First-principles data

formula  symmetry  method  electronic density of states near the Fermi level (within about 0.2 eV) [states/eV per atom]
Ti2CuAl3  Cm  DFT (PBE)  0.745